First-principles data

compound & space group & functional & result \\
\hline
C$_{8}$H$_{8}$Cl$_{2}$O$_{4}$S & P-1 & r²SCAN+rVV10 & elastic constant C$_{11}$ 20.7 GPa; elastic constant C$_{12}$ 7.9 GPa; elastic constant C$_{13}$ 6.3 GPa; elastic constant C$_{22}$ 31.5 GPa; elastic constant C$_{23}$ 10.2 GPa; elastic constant C$_{33}$ 24.0 GPa \\
Ag2PbP2O7 & P-1 & DFT (r2SCAN) & elastic constant C$_{24}$ 8.4 GPa; elastic constant C$_{25}$ -6.2 GPa; elastic constant C$_{26}$ -9.0 GPa; elastic constant C$_{34}$ 8.9 GPa; elastic constant C$_{35}$ 1.3 GPa; elastic constant C$_{36}$ 8.5 GPa \\
Hf$_{3}$Sc$_{2}$YN$_{6}$ & C2/m & DFT (r2SCAN) & elastic constant C$_{11}$ 469 GPa; elastic constant C$_{12}$ 115 GPa; elastic constant C$_{13}$ 123 GPa; elastic constant C$_{22}$ 469 GPa; elastic constant C$_{23}$ 124 GPa; elastic constant C$_{33}$ 449 GPa \\
SnZnP$_{4}$O$_{12}$ & C2/c & DFT (r2SCAN) & elastic constant C$_{46}$ -12.1 GPa \\
Al$_{2}$MgCa$_{2}$Si$_{3}$O$_{12}$ & P-1 & DFT (r2SCAN) & elastic constant C$_{44}$ 80.9 GPa; elastic constant C$_{55}$ 74.9 GPa; elastic constant C$_{66}$ 71.4 GPa; elastic constant C$_{14}$ -6.0 GPa; elastic constant C$_{15}$ -23.0 GPa; elastic constant C$_{16}$ 1.7 GPa \\
BiAuCa$_{2}$ & Fm-3m & r²SCAN+rVV10 & elastic constant C$_{11}$ 102 GPa; elastic constant C$_{12}$ 21.2 GPa; elastic constant C$_{44}$ 21.9 GPa \\
AlZnAgF$_{6}$ & P-31c & DFT (r2SCAN) & elastic constant C$_{11}$ 124 GPa; elastic constant C$_{12}$ 75.7 GPa; elastic constant C$_{13}$ 42.6 GPa; elastic constant C$_{33}$ 53.6 GPa; elastic constant C$_{44}$ 15.5 GPa; elastic constant C$_{15}$ 6.7 GPa \\
CdAg$_{2}$GeTe$_{4}$ & I-42m & r²SCAN+rVV10 & elastic constant C$_{11}$ 57.1 GPa; elastic constant C$_{12}$ 40.5 GPa; elastic constant C$_{13}$ 40.6 GPa; elastic constant C$_{33}$ 56.7 GPa; elastic constant C$_{44}$ 18.1 GPa; elastic constant C$_{66}$ 19.5 GPa \\
AlMg$_{2}$La$_{8}$ & C2/m & DFT (r2SCAN) & elastic constant C$_{46}$ 11.4 GPa \\
PdNb$_{2}$Si$_{2}$ & C2/m & DFT (r2SCAN) & elastic constant C$_{46}$ 1.8 GPa \\
Ba2CoTeO6 & Fm-3m & r²SCAN+U & elastic constant C$_{11}$ 189 GPa; elastic constant C$_{12}$ 104 GPa; elastic constant C$_{44}$ 90.5 GPa \\
SnPt$_{2}$Tb & P6$_{3}$/mmc & DFT (r2SCAN) & elastic constant C$_{11}$ 230 GPa; elastic constant C$_{12}$ 132 GPa; elastic constant C$_{13}$ 92.6 GPa; elastic constant C$_{33}$ 196 GPa; elastic constant C$_{44}$ 53.1 GPa \\
Hf$_{2}$MgSc & P4mm & DFT (r2SCAN) & elastic constant C$_{11}$ 154 GPa; elastic constant C$_{12}$ 10.5 GPa; elastic constant C$_{13}$ 59.2 GPa; elastic constant C$_{33}$ 79.4 GPa; elastic constant C$_{44}$ 67.7 GPa; elastic constant C$_{66}$ 27.6 GPa \\
Al$_{4}$Zn$_{3}$CuLa$_{2}$ & P-4m2 & DFT (r2SCAN) & elastic constant C$_{11}$ 149 GPa; elastic constant C$_{12}$ 34.2 GPa; elastic constant C$_{13}$ 58.7 GPa; elastic constant C$_{33}$ 126 GPa; elastic constant C$_{44}$ 51.7 GPa; elastic constant C$_{66}$ 48.0 GPa \\
Ba$_{2}$SiS$_{4}$ (barium thiosilicate) & P2$_{1}$/m & r²SCAN+rVV10 & elastic constant C$_{46}$ -2.8 GPa \\
Ni$_{2}$Co & P-3m1 & DFT (r2SCAN) & elastic constant C$_{11}$ 417 GPa; elastic constant C$_{12}$ 152 GPa; elastic constant C$_{13}$ 108 GPa; elastic constant C$_{33}$ 414 GPa; elastic constant C$_{44}$ 78.2 GPa; elastic constant C$_{14}$ -40.3 GPa \\
Zr(SeO$_{3}$)$_{2}$ (zirconium selenite) & P2$_{1}$/c & DFT (r2SCAN) & elastic constant C$_{44}$ 47.1 GPa; elastic constant C$_{55}$ 29.1 GPa; elastic constant C$_{66}$ 29.9 GPa; elastic constant C$_{15}$ 25.5 GPa; elastic constant C$_{25}$ 28.1 GPa; elastic constant C$_{35}$ 13.2 GPa \\
CdI$_{3}$ & C2 & r²SCAN+rVV10 & elastic constant C$_{46}$ -1.0 GPa \\
CaIrZnAl & C2/m & DFT (r2SCAN) & elastic constant C$_{46}$ -4.7 GPa \\
C12H12Cl4Cu2N6 & C2/c & r²SCAN+rVV10 & elastic constant C$_{44}$ 5.7 GPa; elastic constant C$_{55}$ 9.7 GPa; elastic constant C$_{66}$ 11.2 GPa; elastic constant C$_{15}$ 4.1 GPa; elastic constant C$_{25}$ 3.6 GPa; elastic constant C$_{35}$ 6.8 GPa \\
Ti6VSb2 & P-62m & DFT (r2SCAN) & elastic constant C$_{11}$ 166 GPa; elastic constant C$_{12}$ 106 GPa; elastic constant C$_{13}$ 83.6 GPa; elastic constant C$_{33}$ 152 GPa; elastic constant C$_{44}$ 72.4 GPa \\
Ru$_{6}$ZrYB$_{4}$ & Pmmm & DFT (r2SCAN) & elastic constant C$_{44}$ 91.2 GPa; elastic constant C$_{55}$ 127 GPa; elastic constant C$_{66}$ 124 GPa \\
Co3Cr3Te2O16 & Cm & r²SCAN+U & elastic constant C$_{44}$ 71.3 GPa; elastic constant C$_{55}$ 77.4 GPa; elastic constant C$_{66}$ 81.6 GPa; elastic constant C$_{15}$ -7.1 GPa; elastic constant C$_{25}$ -7.4 GPa; elastic constant C$_{35}$ 0.6 GPa \\
PdFeKO$_{4}$ & P2/m & r²SCAN+U & elastic constant C$_{11}$ 200 GPa; elastic constant C$_{12}$ 55.8 GPa; elastic constant C$_{13}$ 37.6 GPa; elastic constant C$_{22}$ 237 GPa; elastic constant C$_{23}$ 26.7 GPa; elastic constant C$_{33}$ 103 GPa \\
In$_{2}$Te$_{3}$O$_{9}$ & Pnma & DFT (r2SCAN) & elastic constant C$_{11}$ 91.9 GPa; elastic constant C$_{12}$ 35.0 GPa; elastic constant C$_{13}$ 40.6 GPa; elastic constant C$_{22}$ 155 GPa; elastic constant C$_{23}$ 30.1 GPa; elastic constant C$_{33}$ 112 GPa \\
C$_{6}$H$_{17}$GeN$_{3}$S$_{3}$ & P-1 & r²SCAN+rVV10 & elastic constant C$_{45}$ -0.6 GPa; elastic constant C$_{46}$ 3.5 GPa; elastic constant C$_{56}$ -4.0 GPa \\
In$_{3}$AgP$_{2}$Se$_{2}$ & P-4m2 & r²SCAN+rVV10 & elastic constant C$_{11}$ 99.1 GPa; elastic constant C$_{12}$ 32.8 GPa; elastic constant C$_{13}$ 51.8 GPa; elastic constant C$_{33}$ 81.5 GPa; elastic constant C$_{44}$ 22.2 GPa; elastic constant C$_{66}$ 13.1 GPa \\
TcSr$_{2}$O$_{4}$ & I4/mmm & DFT (r2SCAN) & elastic constant C$_{11}$ 283 GPa; elastic constant C$_{12}$ 67.6 GPa; elastic constant C$_{13}$ 78.2 GPa; elastic constant C$_{33}$ 260 GPa; elastic constant C$_{44}$ 66.8 GPa; elastic constant C$_{66}$ 60.9 GPa \\
Zn$_{2}$Au$_{4}$Zr$_{3}$ & C2/m & DFT (r2SCAN) & elastic constant C$_{46}$ -21.0 GPa \\
Ba8AsN4 & C2/m & r²SCAN+rVV10 & elastic constant C$_{44}$ 3.7 GPa; elastic constant C$_{55}$ 8.2 GPa; elastic constant C$_{66}$ 8.2 GPa; elastic constant C$_{15}$ -1.0 GPa; elastic constant C$_{25}$ 1.1 GPa; elastic constant C$_{35}$ 2.6 GPa \\
C$_{14}$H$_{22}$CoN$_{4}$O$_{10}$ & P-1 & r²SCAN+rVV10 & elastic constant C$_{44}$ 11.5 GPa; elastic constant C$_{55}$ 6.5 GPa; elastic constant C$_{66}$ 6.6 GPa; elastic constant C$_{14}$ -0.5 GPa; elastic constant C$_{15}$ -0.9 GPa; elastic constant C$_{16}$ -0.5 GPa \\
HfSc$_{5}$N$_{6}$ & C2/m & DFT (r2SCAN) & elastic constant C$_{11}$ 463 GPa; elastic constant C$_{12}$ 107 GPa; elastic constant C$_{13}$ 103 GPa; elastic constant C$_{22}$ 465 GPa; elastic constant C$_{23}$ 103 GPa; elastic constant C$_{33}$ 467 GPa \\